DFT results

Q: What does DFT-r2SCAN give for tetragonal scheelite BiO4V (space group I41/a)?
A: The lowest optical phonon at the zone centre (negative if imaginary) is 55.46 cm⁻¹.

Task: estimate the rVV10 result for InGaSe2I2 (space group Cm) (+1.5% biaxial strain in the (010) plane, other dimensions held).
Answer: lowest optical phonon at the zone centre (negative if imaginary) 27.16 cm⁻¹

Q: What does PET-MAD-S 1.6 (machine-learned potential) give for CGeSi2 (space group P3m1)?
A: The lowest optical phonon at the zone centre (negative if imaginary) is 56.14 cm⁻¹.

Task: estimate the DFT-r2SCAN result for Heusler HfPd2Sn (space group Fm-3m) (+1.6% biaxial strain in the (001) plane, other dimensions held).
Answer: lowest optical phonon at the zone centre (negative if imaginary) 77.55 cm⁻¹

Task: estimate the DFT-HSE06 result for B3CTi2Zr4 (space group C2).
Answer: lowest optical phonon at the zone centre (negative if imaginary) 160.5 cm⁻¹

Task: estimate the DFT-HSE06 result for In3BSb4 (space group I-42m).
Answer: lowest optical phonon at the zone centre (negative if imaginary) 49.46 cm⁻¹

Q: What does MACE-MPA-0 (machine-learned potential) give for Ag5Hf (space group P4/mmm)?
A: The lowest optical phonon at the zone centre (negative if imaginary) is 53.06 cm⁻¹.

Task: estimate the DFT-PBEsol result for La2CrMoO8 (space group C2) (+3% uniaxial strain along [001]).
Answer: lowest optical phonon at the zone centre (negative if imaginary) 68.54 cm⁻¹

Q: What does MACE-MPA-0 (machine-learned potential) give for Al2Fe7 (space group P-3m1) (+1.2% isotropic strain within the (0001) plane)?
A: The lowest optical phonon at the zone centre (negative if imaginary) is 120.0 cm⁻¹.

Task: estimate the DFT-PBEsol result for MoIr3 (space group P63/mmc).
Answer: lowest optical phonon at the zone centre (negative if imaginary) 105.0 cm⁻¹

Task: estimate the DFT-r2SCAN result for ordered VW0.5Mo0.5 (space group Fm-3m) (at 1.5 GPa).
Answer: lowest optical phonon at the zone centre (negative if imaginary) 194.9 cm⁻¹

Task: estimate the DFT-r2SCAN result for BeBrCl2Cs (space group Cc).
Answer: lowest optical phonon at the zone centre (negative if imaginary) 32.54 cm⁻¹, mean electronic relative permittivity 2.555 and long-wavelength refractive index (mean over directions) 1.599

Task: estimate the DFT-PBEsol result for ordered In0.5Ga0.5P (space group Cmmm) (at 6 GPa).
Answer: lowest optical phonon at the zone centre (negative if imaginary) -34.38 cm⁻¹

Q: What does PET-OMat-S (machine-learned potential) give for AgZn3 (space group Cmmm) (fixed Cd3Ag cell)?
A: The lowest optical phonon at the zone centre (negative if imaginary) is -25.69 cm⁻¹.

Task: estimate the DFT-PBEsol result for Pt2RbSe3 (space group R-3m).
Answer: lowest optical phonon at the zone centre (negative if imaginary) 39.96 cm⁻¹

Q: What does DFT (LDA) give for cubic antiperovskite Sr3GeO (space group Pm-3m) (remark: doubtful)?
A: The lowest optical phonon at the zone centre (negative if imaginary) is 67.16 cm⁻¹.

Task: estimate the PET-MAD-S 1.6 (machine-learned potential) result for MoNb3W4 (space group Cm) (+1.5% isotropic strain within the (001) plane).
Answer: lowest optical phonon at the zone centre (negative if imaginary) 121.5 cm⁻¹

Q: What does DFT-r2SCAN give for Br2F2KRb (space group Cmcm) (+3% isotropic strain within the (100) plane)?
A: The lowest optical phonon at the zone centre (negative if imaginary) is 26.76 cm⁻¹, the mean electronic relative permittivity is 2.603 and the long-wavelength refractive index (mean over directions) is 1.613.

Task: estimate the DFT (LDA) result for Hg2NiRh (space group P4/mmm).
Answer: lowest optical phonon at the zone centre (negative if imaginary) 42.57 cm⁻¹

Task: estimate the DFT-HSE06 result for CrO (space group P42/mmc) (remark: not the ground state; doubtful).
Answer: lowest optical phonon at the zone centre (negative if imaginary) 187.5 cm⁻¹

Q: What does DFT-r2SCAN give for Ag2CaSSiTe3 (space group Cm)?
A: The lowest optical phonon at the zone centre (negative if imaginary) is 13.87 cm⁻¹.

Task: estimate the DFT-r2SCAN result for ordered Ba0.5Ca0.5F (space group R-3m) (+0.8% strain applied along the [11-20] axis).
Answer: lowest optical phonon at the zone centre (negative if imaginary) 108.7 cm⁻¹

Q: What does DFT-PBEsol give for kesterite Cu2GeTe4Zn (uniaxially strained by +2% along [100], zero transverse strain)?
A: The lowest optical phonon at the zone centre (negative if imaginary) is 54.68 cm⁻¹.

Q: What does DFT-PBEsol give for Pt3TaZn2 (space group P4/mmm)?
A: The lowest optical phonon at the zone centre (negative if imaginary) is 60.13 cm⁻¹.

Q: What does DFT-PBEsol give for GaHfTa (space group Fmmm)?
A: The lowest optical phonon at the zone centre (negative if imaginary) is 84.02 cm⁻¹, the electron-phonon coupling constant λ is 0.241 and the electrons' mean free path at 300 K is 8.980 nm.

Q: What does PET-OMAD-S (machine-learned potential) give for Y6Zn4AlGa (space group C2/m)?
A: The lowest optical phonon at the zone centre (negative if imaginary) is 64.93 cm⁻¹.

Task: estimate the DFT-r2SCAN result for Ni5Ti (space group Cmmm) (-3% strain applied along the [001] axis).
Answer: lowest optical phonon at the zone centre (negative if imaginary) 168.8 cm⁻¹

Task: estimate the DFT-PBEsol result for CaIrSn (space group P4/nmm) (at 4.5 GPa).
Answer: lowest optical phonon at the zone centre (negative if imaginary) 90.17 cm⁻¹

Task: estimate the DFT-r2SCAN result for Nb3Ta2Ti (space group P4/mmm) (uniaxially strained by +3% along [110], zero transverse strain).
Answer: lowest optical phonon at the zone centre (negative if imaginary) 46.11 cm⁻¹

Task: estimate the DFT-PBEsol result for AsBr2CaClPb2 (space group P4/mmm) (remark: doubtful).
Answer: lowest optical phonon at the zone centre (negative if imaginary) -28.23 cm⁻¹

Q: What does DFT-HSE06 give for O2Po (space group Fm-3m) (+3% isotropic strain within the (001) plane)?
A: The lowest optical phonon at the zone centre (negative if imaginary) is -136.9 cm⁻¹.

Task: estimate the MACE-MPA-0 (machine-learned potential) result for CuRu4Ta3 (space group Pmmm) (+3% strain applied along the [001] axis).
Answer: lowest optical phonon at the zone centre (negative if imaginary) 76.79 cm⁻¹